First-principles data

With r2SCAN, we obtain for the neutral bromine vacancy in cubic Rb₂TeBr₆ (36-atom cell, from the pure elements) a formation energy of 1.66 eV.
Calculations on a neutral H interstitial in alpha-Zr in P63/mmc (36-atom cell, from the pure elements) with rSCAN (remark: doubtful: it includes the strain energy of another functional's geometry) yield a formation energy of -0.49 eV.